{"compound": "ScHBr2", "space_group": "P6_3/mmc", "method": "G0W0@r2SCAN", "calculated minimum direct gap minus fundamental gap from G0W0, excluding exciton binding [eV]": 0.18}
{"compound": "Ba3Ge2O4Te3", "space_group": "R3m", "method": "G0W0@r2SCAN", "calculated minimum direct gap minus fundamental gap from G0W0, excluding exciton binding [eV]": 0.00}
{"compound": "RbGeCl3", "space_group": "P2_1/m", "method": "G0W0@r2SCAN", "calculated minimum direct gap minus fundamental gap from G0W0, excluding exciton binding [eV]": 0.01}
{"compound": "ThOsO4F4", "space_group": "F-43m", "method": "G0W0@r2SCAN", "calculated minimum direct gap minus fundamental gap from G0W0, excluding exciton binding [eV]": 0.00}
{"compound": "BaTh2PN5", "space_group": "I4/mcm", "method": "G0W0@r2SCAN", "calculated minimum direct gap minus fundamental gap from G0W0, excluding exciton binding [eV]": 0.07}
{"compound": "CaTi2N2Cl4", "space_group": "C2/m", "method": "G0W0@r2SCAN", "calculated minimum direct gap minus fundamental gap from G0W0, excluding exciton binding [eV]": 0.13}
{"compound": "SrBe(CN2)2", "space_group": "I-42d", "method": "G0W0@r2SCAN", "calculated minimum direct gap minus fundamental gap from G0W0, excluding exciton binding [eV]": 0.13}
{"compound": "ordered Sr0.5Ca0.5O", "space_group": "R-3m", "method": "G0W0@r2SCAN", "calculated minimum direct gap minus fundamental gap from G0W0, excluding exciton binding [eV]": 0.28}
{"compound": "CaWO4", "space_group": "I4_1/a", "method": "G0W0@r2SCAN", "calculated minimum direct gap minus fundamental gap from G0W0, excluding exciton binding [eV]": 0.00}
{"compound": "vacancy-ordered double perovskite Cs2ZrBr6", "method": "G0W0@r2SCAN", "calculated minimum direct gap minus fundamental gap from G0W0, excluding exciton binding [eV]": 0.02}
{"compound": "Sb2O3", "space_group": "Fd-3m", "method": "G0W0@r2SCAN", "calculated minimum direct gap minus fundamental gap from G0W0, excluding exciton binding [eV]": 0.25}
{"compound": "LaTh2SiN5", "space_group": "I4/mcm", "method": "G0W0@r2SCAN", "calculated minimum direct gap minus fundamental gap from G0W0, excluding exciton binding [eV]": 0.07}
{"compound": "LiBaH3", "space_group": "Pm-3m", "method": "G0W0@r2SCAN", "calculated minimum direct gap minus fundamental gap from G0W0, excluding exciton binding [eV]": 0.38}
{"compound": "CsMgPO4", "space_group": "P21/c", "method": "G0W0@r2SCAN", "calculated minimum direct gap minus fundamental gap from G0W0, excluding exciton binding [eV]": 0.07}
{"compound": "Rb2SeO3", "space_group": "P-3m1", "method": "G0W0@r2SCAN", "calculated minimum direct gap minus fundamental gap from G0W0, excluding exciton binding [eV]": 0.25}
{"compound": "KLiS", "space_group": "P4/nmm", "method": "G0W0@r2SCAN", "calculated minimum direct gap minus fundamental gap from G0W0, excluding exciton binding [eV]": 0.03}